r2SCAN+rVV10 predicts that Ag2CdI4 (space group I-42m) has a mean on site force constant (Ag) of 41 N/m, a mean on site force constant (Cd) of 77 N/m and a mean on site force constant (I) of 64 N/m.
r2SCAN gives LaCu7O12 (space group Im-3) a mean on site force constant (La) of 206 N/m, a mean on site force constant (Cu) of 314 N/m and a mean on site force constant (O) of 201 N/m.
r2SCAN gives NZP-type BaZr4(PO4)6 a mean on site force constant (Ba) of 84 N/m, a mean on site force constant (Zr) of 398 N/m, a mean on site force constant (P) of 1015 N/m and a mean on site force constant (O) of 348 N/m.
r2SCAN gives Pt3Si (space group C2/m) a mean on site force constant (Pt) of 174 N/m and a mean on site force constant (Si) of 165 N/m.
r2SCAN predicts that NiHf2S4 (space group Cm) has a mean on site force constant (Ni) of 113 N/m, a mean on site force constant (Hf) of 177 N/m and a mean on site force constant (S) of 161 N/m.
r2SCAN gives HfSb (space group P2_13) a mean on site force constant (Hf) of 150 N/m and a mean on site force constant (Sb) of 148 N/m.
r2SCAN gives IrGe (space group Pnma) a mean on site force constant (Ir) of 186 N/m and a mean on site force constant (Ge) of 174 N/m.
r2SCAN+rVV10 predicts that CuAlSnSe4 (space group I-4) has a mean on site force constant (Cu) of 62 N/m, a mean on site force constant (Al) of 168 N/m, a mean on site force constant (Sn) of 186 N/m and a mean on site force constant (Se) of 128 N/m.